According to r²SCAN, Na2CeP2 (P-3m1) has a non-SOC r2SCAN band gap of 0.89 eV.
According to r²SCAN, RbBeP (Pnma) has a non-SOC r2SCAN band gap of 2.36 eV.
At the r²SCAN level, C4H13GaN2 (P-1) shows a non-SOC r2SCAN band gap of 4.48 eV.
According to r²SCAN, AgAlBr3Cl (P1) has a non-SOC r2SCAN band gap of 3.79 eV.
At the r²SCAN level, PbSn2GeTe4 (P2/m) shows a non-SOC r2SCAN band gap of 0.14 eV.
According to r²SCAN, BiSnF5 (C2/c) has a non-SOC r2SCAN band gap of 3.54 eV.
At the r²SCAN level, MgCuP (P63mc) shows a non-SOC r2SCAN band gap of 0.71 eV.
According to r²SCAN, Y3SeBr7 (P3m1) has a non-SOC r2SCAN band gap of 3.40 eV.
At the r²SCAN level, Tl4CaCd3F12 (Im-3m) shows a non-SOC r2SCAN band gap of 4.18 eV.
According to r²SCAN, Sr3BiP (Pnma) has a non-SOC r2SCAN band gap of 1.13 eV.
At the r²SCAN level, LiMgGa2Br5 (Cmc21) shows a non-SOC r2SCAN band gap of 2.50 eV.
At the r²SCAN level, CsNa2CuBr4 (Cmcm) shows a non-SOC r2SCAN band gap of 2.76 eV.